| compound | symmetry | theory | result |
|---|---|---|---|
| NdBi₂ | Cmcm | r2SCAN+rVV10 | largest principal plasma frequency 6.03 eV; plasma frequency anisotropy (ω_p,max − ω_p,min) 2.47 eV |
| HfCu | P4/nmm | r2SCAN+D4 | largest principal plasma frequency 5.27 eV; ρ × λ 11.4 10⁻¹⁶ Ω m²; resistivity–mean free path product along the most favorable axis 9.7 10⁻¹⁶ Ω m²; (ρλ)_max (worst axis) 17.5 10⁻¹⁶ Ω m² |
| Nb₅O₈F₇ | C2/m | r2SCAN+rVV10 | largest principal plasma frequency 3.30 eV |